First-principles data

Calculations on the (010) Zn₃HgS₄ surface (space group #31) (Zn₂S₂-terminated, with S beneath) with r2SCAN yield an energy of occupied surface states above the valence band maximum of 0.12 eV and a direction-averaged surface stress (tensile positive) of 0.0 N/m. Calculations on the (010) Tutton salt Tl₂Zn(SO₄)₂·6H₂O surface (O-terminated, with H beneath) with r2SCAN yield an energy of occupied surface states above the valence band maximum of 0.19 eV and a direction-averaged surface stress (tensile positive) of 0.1 N/m.